Calculated properties

[LDA on r2SCAN+rVV10 geometries] isolated slab with 6 metal-atom layers built from bulk P21/c HfO2 in the (-111) orientation, clean surfaces, 1 Ba substituting for Hf and 1 O vacancy per 44 Å² cell, dopants in the central layers (remark: not checked against measurements): solution energy (taking up rock-salt BaO and giving off monoclinic HfO2) = 1.891 eV per Ba, unsigned change in vacuum-level step relative to the undoped film = 0.32 eV
[rev-vdW-DF2] reaction of adsorbed Al(CH3)2 with adsorbed MoF5 to form adsorbed Al(CH3)2F and MoF4 on Mo(110) (remark: this method puts whole depositions too far uphill; a pose with a barely broken bond is lower): reaction energy for separately adsorbed reactants and products = -1.03 eV
[r2SCAN] H interstitial near the amorphous HfO2/amorphous In2O3 interface, on the a-In2O3 side, 6.8 Å from interface 2, bonds: 1 O at charge +1, 2 In at charge -1 (remark: one site in one model; a metastable level in HSE06; not converged with the cell's size; its depth differs with its charge; the same calculation in HSE06 missed its lab check): E(0/-1) − EV, with EV of amorphous In2O3 = 1.04 eV
[r2SCAN+rVV10//rev-vdW-DF2] reaction Ru(chd)(CO)3* → Ru(chd)(CO)2* + CO* on Ru(0001), chd: 1,3-cyclohexadiene (remark: the same calculation in rev-vdW-DF2 missed its lab check): activation energy (Ea) relative to the adsorbed reactant state = 0.23 eV, ETS relative to the gas-phase reactant = -4.16 eV